Calculated properties

formula & space group & theory & result \\
\hline
GaAl2P3 & I-4m2 & GFN1-xTB (tight binding) & C44 47.47 GPa \\
orthorhombic LaOH & Fddd & MACE-MPA-0 (machine-learned potential) & bulk elastic modulus 81 GPa \\